DFT results

formula & space group & method & result \\
\hline
CoGaBrCl₄ & P1̄, triclinic & r2SCAN+U+rVV10 & unsigned quadrupole coupling constant (QCC) of Ga 31.0 MHz; highest pure quadrupole resonance frequency of gallium 16.4 MHz; principal component of the electric field gradient at the bromine site -24.3 ×10²¹ V/m²; η of the EFG at Br 0.04; unsigned quadrupole coupling constant (QCC) of Br 181 MHz; highest pure quadrupole resonance frequency of bromine 90.6 MHz \\
Y3Ni2Ru & P4/mmm & r2SCAN & unsigned quadrupole coupling constant (QCC) of Ru 41.2 MHz; highest pure quadrupole resonance frequency of ruthenium 12.3 MHz \\
Ca₂LaInN & P4/mmm, tetragonal & r2SCAN+rVV10 & unsigned quadrupole coupling constant (QCC) of La 157 MHz; highest pure quadrupole resonance frequency of lanthanum 33.6 MHz; principal component of the electric field gradient at the indium site 2.09 ×10²¹ V/m²; η of the EFG at In 0.00; unsigned quadrupole coupling constant (QCC) of In 39.0 MHz; highest pure quadrupole resonance frequency of indium 6.50 MHz \\
NaCr₃V₂Se₈ & C2/m, monoclinic & r2SCAN & unsigned quadrupole coupling constant (QCC) of V 2.19 MHz; highest pure quadrupole resonance frequency of vanadium 0.443 MHz \\
Hf₂Rh₅Al & Pbam, orthorhombic & r2SCAN & unsigned quadrupole coupling constant (QCC) of Al 5.11 MHz; highest pure quadrupole resonance frequency of aluminum 1.42 MHz \\
BiCuF₆ & R3̄, rhombohedral & r2SCAN+U & unsigned quadrupole coupling constant (QCC) of Cu 1.47 MHz; highest pure quadrupole resonance frequency of copper 0.742 MHz; principal component of the electric field gradient at the fluorine site 14.5 ×10²¹ V/m²; η of the EFG at F 0.24 \\
LiHgInBr₄ & C2/m, monoclinic & r2SCAN+rVV10 & unsigned quadrupole coupling constant (QCC) of In 37.9 MHz; highest pure quadrupole resonance frequency of indium 6.26 MHz \\
LaGeO₃Cl & C2/m, monoclinic & r2SCAN & unsigned quadrupole coupling constant (QCC) of Ge 61.5 MHz; highest pure quadrupole resonance frequency of germanium 10.2 MHz; principal component of the electric field gradient at the chlorine site -1.02 ×10²¹ V/m²; η of the EFG at Cl 0.92; unsigned quadrupole coupling constant (QCC) of Cl 2.02 MHz; highest pure quadrupole resonance frequency of chlorine 1.14 MHz \\
CrNb₂Te₆ & C2/m, monoclinic & r2SCAN+rVV10 & unsigned quadrupole coupling constant (QCC) of Nb 41.7 MHz; highest pure quadrupole resonance frequency of niobium 6.40 MHz \\
LiBaPO₄ & P31c, trigonal & r2SCAN & unsigned quadrupole coupling constant (QCC) of Ba 75.8 MHz; highest pure quadrupole resonance frequency of barium 37.9 MHz; principal component of the electric field gradient at the phosphorus site 0.72 ×10²¹ V/m²; η of the EFG at P 0.01 \\
K₂MgPd₃F₁₂ & C2/m, monoclinic & r2SCAN & unsigned quadrupole coupling constant (QCC) of Mg 4.63 MHz; highest pure quadrupole resonance frequency of magnesium 1.37 MHz \\
CoCr₂Te₄ & C2/m, monoclinic & r2SCAN & unsigned quadrupole coupling constant (QCC) of Cr 1.13 MHz; highest pure quadrupole resonance frequency of chromium 0.567 MHz \\
CsLi₂(OH)₃ & P2₁/m, monoclinic & r2SCAN & unsigned quadrupole coupling constant (QCC) of Li 0.131 MHz; highest pure quadrupole resonance frequency of lithium 0.076 MHz \\
KNiP3O9 & R3 & r2SCAN+U & unsigned quadrupole coupling constant (QCC) of Ni 0.550 MHz; highest pure quadrupole resonance frequency of nickel 0.275 MHz; principal component of the electric field gradient at the phosphorus site -8.20 ×10²¹ V/m²; η of the EFG at P 0.47 \\
Hf₂ZrCo₂Si₃ & Cmcm, orthorhombic & r2SCAN & unsigned quadrupole coupling constant (QCC) of Zr 17.2 MHz; highest pure quadrupole resonance frequency of zirconium 4.67 MHz; principal component of the electric field gradient at the cobalt site 3.21 ×10²¹ V/m²; η of the EFG at Co 0.72; unsigned quadrupole coupling constant (QCC) of Co 32.6 MHz; highest pure quadrupole resonance frequency of cobalt 6.59 MHz \\
CsRb₂KCl₄ & P2/m, monoclinic & r2SCAN+rVV10 & unsigned quadrupole coupling constant (QCC) of K 0.579 MHz; highest pure quadrupole resonance frequency of potassium 0.295 MHz \\
Cs₃AsO₃ & P2₁3, cubic & r2SCAN+rVV10 & unsigned quadrupole coupling constant (QCC) of O 5.80 MHz; highest pure quadrupole resonance frequency of oxygen 1.74 MHz \\
Rb₃LaSb₂O₈ & P3̄m1, trigonal & r2SCAN & unsigned quadrupole coupling constant (QCC) of Sb 170 MHz; highest pure quadrupole resonance frequency of antimony 51.1 MHz \\
MgNbZnIn & Pmmm & r2SCAN & unsigned quadrupole coupling constant (QCC) of Nb 17.6 MHz; highest pure quadrupole resonance frequency of niobium 2.75 MHz; principal component of the electric field gradient at the zinc site 6.20 ×10²¹ V/m²; η of the EFG at Zn 0.60; unsigned quadrupole coupling constant (QCC) of Zn 18.3 MHz; highest pure quadrupole resonance frequency of zinc 5.17 MHz \\
C₇H₆ClNO₄S & P1̄, triclinic & r2SCAN+rVV10 & unsigned quadrupole coupling constant (QCC) of S 2.91 MHz; highest pure quadrupole resonance frequency of sulfur 1.49 MHz; principal component of the electric field gradient at the chlorine site 37.5 ×10²¹ V/m²; η of the EFG at Cl 0.26; unsigned quadrupole coupling constant (QCC) of Cl 74.0 MHz; highest pure quadrupole resonance frequency of chlorine 37.4 MHz \\
CuAuZn₂ & I4/mmm, tetragonal & r2SCAN & unsigned quadrupole coupling constant (QCC) of Zn 2.03 MHz; highest pure quadrupole resonance frequency of zinc 0.610 MHz \\
HfZrTi & P6₃/mmc, hexagonal & r2SCAN & unsigned quadrupole coupling constant (QCC) of Zr 19.9 MHz; highest pure quadrupole resonance frequency of zirconium 5.97 MHz; principal component of the electric field gradient at the titanium site -0.67 ×10²¹ V/m²; η of the EFG at Ti 0.00; unsigned quadrupole coupling constant (QCC) of Ti 4.02 MHz; highest pure quadrupole resonance frequency of titanium 0.861 MHz \\
Cs₂NbF₇ & C2/c, monoclinic & r2SCAN & unsigned quadrupole coupling constant (QCC) of Nb 59.7 MHz; highest pure quadrupole resonance frequency of niobium 9.27 MHz \\
La2Cu3GaGe4 & P-4m2 & r2SCAN & unsigned quadrupole coupling constant (QCC) of Ga 19.1 MHz; highest pure quadrupole resonance frequency of gallium 9.56 MHz \\
Pd2CrTe6 & C2/m & r2SCAN+rVV10 & unsigned quadrupole coupling constant (QCC) of Cr 3.44 MHz; highest pure quadrupole resonance frequency of chromium 1.72 MHz \\
Ba2SrIn2 & P4/mbm & r2SCAN & unsigned quadrupole coupling constant (QCC) of Sr 31.1 MHz; highest pure quadrupole resonance frequency of strontium 5.17 MHz; principal component of the electric field gradient at the indium site -10.5 ×10²¹ V/m²; η of the EFG at In 0.26; unsigned quadrupole coupling constant (QCC) of In 196 MHz; highest pure quadrupole resonance frequency of indium 32.5 MHz \\
CaMnSbO6 & P-31c & r2SCAN+U & unsigned quadrupole coupling constant (QCC) of Mn 4.81 MHz; highest pure quadrupole resonance frequency of manganese 1.44 MHz; principal component of the electric field gradient at the antimony site 5.25 ×10²¹ V/m²; η of the EFG at Sb 0.00; unsigned quadrupole coupling constant (QCC) of Sb 69.0 MHz; highest pure quadrupole resonance frequency of antimony 20.7 MHz \\
Mg₂Zr₂Zn₁₅ & R3̄m, rhombohedral & r2SCAN & unsigned quadrupole coupling constant (QCC) of Zr 4.22 MHz; highest pure quadrupole resonance frequency of zirconium 1.27 MHz \\
BaSrBr2F2 & P4mm & r2SCAN & unsigned quadrupole coupling constant (QCC) of Sr 25.9 MHz; highest pure quadrupole resonance frequency of strontium 4.31 MHz; principal component of the electric field gradient at the fluorine site 1.33 ×10²¹ V/m²; η of the EFG at F 0.39 \\
Sr₃Ca₂Bi₃ & P6₃/mcm, hexagonal & r2SCAN+rVV10 & unsigned quadrupole coupling constant (QCC) of Ca 0.222 MHz; highest pure quadrupole resonance frequency of calcium 0.047 MHz; principal component of the electric field gradient at the bismuth site -19.5 ×10²¹ V/m²; η of the EFG at Bi 0.05; unsigned quadrupole coupling constant (QCC) of Bi 199 MHz; highest pure quadrupole resonance frequency of bismuth 33.2 MHz \\
CaMn₂O₄ & Cmcm, orthorhombic & r2SCAN+U & unsigned quadrupole coupling constant (QCC) of Mn 7.66 MHz; highest pure quadrupole resonance frequency of manganese 2.28 MHz \\
Ni₂IrInB & P4/mmm, tetragonal & r2SCAN & unsigned quadrupole coupling constant (QCC) of In 163 MHz; highest pure quadrupole resonance frequency of indium 27.2 MHz; principal component of the electric field gradient at the boron site -0.59 ×10²¹ V/m²; η of the EFG at B 0.00; unsigned quadrupole coupling constant (QCC) of B 0.584 MHz; highest pure quadrupole resonance frequency of boron 0.292 MHz \\